Computed values

| Formula | Case | Functional | Remark | Result |
|---|---|---|---|---|
| W on Ga's site with added H near the interface of amorphous Al2O3 on β-Ga2O3(-201) | site 7.0 Å deep in the β-Ga2O3 layer from interface 1 | HSE06 | one site in one model; the passivant doesn't stay bonded at the defect; its depth differs with its charge; not checked against measurements | hydrogen binding energy (positive when bound, relative to the free atom) for a charge-conserving reaction at q = +2 1.94 eV; hydrogen binding energy (positive when bound, relative to the free atom) for a charge-conserving reaction at q = +1 1.35 eV; binding energy (positive if bound) relative to a free H atom (Fermi level at the VBM of β-Ga2O3) 4.30 eV; binding energy (positive if bound) relative to a free H atom (Fermi level at the CBM of β-Ga2O3) 1.20 eV |
| Cu substituting for Ga, with H added, near the a-SiO2/a-InGaZnO4 interface | a-InGaZnO4 side of interface 1, d = 2.8 Å | r2SCAN | one site in one model; includes a wider rearrangement of the stack; not checked against measurements | hydrogen binding energy (positive when bound, relative to the free atom) for a charge-conserving reaction at q = -1 2.97 eV; H binding energy with EF at midgap of a-InGaZnO4 (free-atom reference, positive = bound) 4.17 eV; dissociation energy for release of a free H atom, EF = E_CBM of a-InGaZnO4 3.41 eV |
| Ga vacancy plus added H near the amorphous HfO2/amorphous InGaZnO4 interface | a-InGaZnO4 side of interface 1, d = 1.0 Å | HISS | one site in one model; includes a wider rearrangement of the stack; not checked against measurements | hydrogen binding energy (positive when bound, relative to the free atom) for a charge-conserving reaction at q = 0 4.29 eV; hydrogen binding energy (positive when bound, relative to the free atom) for a charge-conserving reaction at q = -1 2.44 eV |
| C on Ga's site with added H near the interface of Al2O3 on GaN(0001) | interface 1 (Al2O3 on Ga-polar GaN(0001)), 1.3 Å into the GaN | r2SCAN | one site in one model; the passivant doesn't stay bonded at the defect; not checked against measurements | hydrogen binding energy (positive when bound, relative to the free atom) for a charge-conserving reaction at q = +1 2.55 eV |
| O on N's site with added H near the interface of Si3N4 on the polar faces of Al0.25Ga0.75N | 4.1 Å into the Al0.25Ga0.75N from interface 1, the metal face, (0001), of Al0.25Ga0.75N against Si3N4 | r2SCAN | one site in one model; the passivant doesn't stay bonded at the defect; not checked against measurements | hydrogen binding energy referenced to the isolated atom in the n-type limit (Fermi energy at the CBM of Al0.25Ga0.75N, positive if favorable) 1.99 eV |
| Si DB (N_3 back-bonds) with added H near the Si3N4/GaN(1-100) interface | a-Si3N4 side of interface 1, d = 4.5 Å | r2SCAN | one site in one model; a lower structure may be missing; not checked against measurements | hydrogen binding energy (positive when bound, relative to the free atom) for a charge-conserving reaction at q = 0 3.84 eV; Eb vs. free H atom (EF = EV of GaN, positive when bound) 2.02 eV; hydrogen binding energy referenced to the isolated atom (Fermi energy at the center of the GaN bandgap, positive if favorable) 2.55 eV; hydrogen binding energy referenced to the isolated atom in the n-type limit (Fermi energy at the CBM of GaN, positive if favorable) 3.74 eV |
| oxygen-vacancy–hydrogen complex near the interface of SiO2-capped polar GaN | Ga-face (0001) GaN/a-SiO2 interface 1, 2.5 Å into the SiO2 | HISS | one site in one model; not checked against measurements | hydrogen binding energy (positive when bound, relative to the free atom) for a charge-conserving reaction at q = 0 1.83 eV |
| Si vacancy with added H near the interface of HfO2/SiO2 on Si(001) | 3.0 Å beneath the top (001) surface of Si in contact with SiO2, interface 1 | HISS | one site in one model; not checked against measurements | hydrogen binding energy (positive when bound, relative to the free atom) for a charge-conserving reaction at q = -2 2.95 eV |
| S_Si + H near the SiO2/Si(001) interface | 4.0 Å from interface 1 on the Si side | HISS | one site in one model; not checked against measurements | hydrogen binding energy (positive when bound, relative to the free atom) for a charge-conserving reaction at q = +1 2.95 eV; hydrogen binding energy (positive when bound, relative to the free atom) for a charge-conserving reaction at q = 0 2.75 eV; H detachment energy to a free atom (electron chemical potential at the Si valence band top, positive if bound) 2.67 eV; binding energy Eb with respect to a free H atom (EF at Si mid-gap, Eb > 0 if bound) 2.95 eV; binding energy referenced to a single H atom in vacuum (n-type limit with EF at the Si CBM, positive for exothermic binding) 2.76 eV |
| H-containing Si vacancy near the interface of Si3N4 on (001) Si | 3.8 Å from interface 1 on the Si side | r2SCAN | one site in one model; the passivant doesn't stay bonded at the defect; includes a wider rearrangement of the stack; not checked against measurements | hydrogen binding energy (positive when bound, relative to the free atom) for a charge-conserving reaction at q = +1 3.06 eV |
| C substituting for O, with H added, near the a-Al2O3/a-InGaZn4O7 interface | a-InGaZn4O7 side of interface 1, d = 1.9 Å | HISS | one site in one model; includes a wider rearrangement of the stack; the passivant doesn't stay bonded at the defect; not checked against measurements | hydrogen binding energy (positive when bound, relative to the free atom) for a charge-conserving reaction at q = +4 1.39 eV; hydrogen binding energy (positive when bound, relative to the free atom) for a charge-conserving reaction at q = 0 3.84 eV |
| N substituting for O, with H added, near the a-Al2O3/a-In3GaZn2O8 interface | a-In3GaZn2O8 side of interface 1, d = 2.4 Å | HSE06 | one site in one model; includes a wider rearrangement of the stack; the passivant doesn't stay bonded at the defect; its depth differs with its charge; not checked against measurements | hydrogen binding energy (positive when bound, relative to the free atom) for a charge-conserving reaction at q = +4 2.87 eV |